Simulation summary

Task: estimate the r2SCAN ΔSCF on r2SCAN+rVV10 geometries result for a surface As atom (bonded to 3 Ga, and to F of the adsorbate; 0.4 Å below the adsorbate-free surface's top heavy atom) beside reacted XeF2 (split into Xe (with no bond to the surface), F (on Ga) and F (on As)) on clean GaAs(110) (at a coverage of 0.74/nm²) (remark: its lab check passed, but had no case like this; its calibration, in a metal, may not carry over; other products may be lower).
Answer: As 3d5/2 BE (vs. E_vac of the adsorbate-free surface, one-point calibration to experiment) 47.03 eV